Calculated properties

According to DFT-r2SCAN, tetragonal La2PtCu3Sn4 (P-4m2) has a nearest neighbours (Cu–Sn) of 2.55 Å, a nearest neighbours (Pt–Sn) of 2.65 Å and a nearest neighbours (La–Pt) of 3.40 Å.
According to DFT-r2SCAN, orthorhombic Co5Ni2Rh (Pmmn) has a nearest neighbours (Co–Ni) of 2.45 Å, a nearest neighbours (Co–Co) of 2.46 Å and a nearest neighbours (Ni–Rh) of 2.51 Å.
At the DFT-r2SCAN level, Hf2Fe3Sn (P63/mmc) shows a nearest neighbours (Fe–Fe) of 2.39 Å, a nearest neighbours (Fe–Sn) of 2.63 Å and a nearest neighbours (Hf–Fe) of 2.99 Å.
According to DFT-r2SCAN, monoclinic ZrTi2Pd4As4 (Pm) has a nearest neighbours (Pd–As) of 2.44 Å, a nearest neighbours (Ti–As) of 2.53 Å and a nearest neighbours (Zr–As) of 2.71 Å.
According to r2SCAN+U+rVV10, rhombohedral Fr3Co2Cl8 (R-3m) has a nearest neighbours (Co–Cl) of 2.22 Å and a nearest neighbours (Fr–Cl) of 3.49 Å.
According to r2SCAN+rVV10, orthorhombic LaAtBr (Cmcm) has a nearest neighbours (La–Br) of 3.17 Å and a nearest neighbours (La–At) of 3.43 Å.
At the DFT-r2SCAN level, monoclinic Ba2AlSi (P21/m) shows a nearest neighbours (Al–Si) of 2.60 Å and a nearest neighbours (Ba–Si) of 3.46 Å.
At the r2SCAN+U level, monoclinic Ba2Ag2CuZnF14 (C2/c) shows a nearest neighbours (Cu–F) of 1.91 Å, a nearest neighbours (Zn–F) of 2.02 Å, a nearest neighbours (Ag–F) of 2.06 Å and a nearest neighbours (Ba–F) of 2.66 Å.
At the r2SCAN+rVV10 level, monoclinic ordered ScOI0.5Br0.5 (C2/m) shows a nearest neighbours (Sc–O) of 2.07 Å, a nearest neighbours (Sc–Br) of 2.68 Å and a nearest neighbours (Sc–I) of 3.22 Å.
At the DFT-r2SCAN level, trigonal MgAu2ZnGa (P3m1) shows a nearest neighbours (Au–Ga) of 2.52 Å, a nearest neighbours (Au–Zn) of 2.54 Å and a nearest neighbours (Mg–Au) of 2.73 Å.
At the r2SCAN+U level, monoclinic BaVF5 (C2/c) shows a nearest neighbours (V–F) of 1.89 Å and a nearest neighbours (Ba–F) of 2.56 Å.
According to r2SCAN+U, monoclinic BaFe2Nb2(PO4)6 (P21/c) has a nearest neighbours (P–O) of 1.50 Å, a nearest neighbours (Nb–O) of 1.94 Å, a nearest neighbours (Fe–O) of 1.95 Å and a nearest neighbours (Ba–O) of 2.69 Å.
At the DFT-r2SCAN level, tetragonal Sr2Cu4ZnSi3 (P-4m2) shows a nearest neighbours (Cu–Si) of 2.43 Å, a nearest neighbours (Cu–Zn) of 2.46 Å and a nearest neighbours (Sr–Si) of 3.20 Å.
At the DFT-r2SCAN level, Sc2Ag3In3 (Pmmm) shows a nearest neighbours (Ag–In) of 3.02 Å, a nearest neighbours (Sc–Ag) of 3.03 Å and a nearest neighbours (Sc–In) of 3.07 Å.
At the DFT-r2SCAN level, monoclinic Pr2(CN2)3 (C2/m) shows a nearest neighbours (C–N) of 1.21 Å and a nearest neighbours (Pr–N) of 2.47 Å.
At the r2SCAN+rVV10 level, monoclinic Sr6Ge2ON (P21/c) shows a nearest neighbours (Sr–N) of 2.53 Å, a nearest neighbours (Sr–O) of 2.56 Å and a nearest neighbours (Sr–Ge) of 3.30 Å.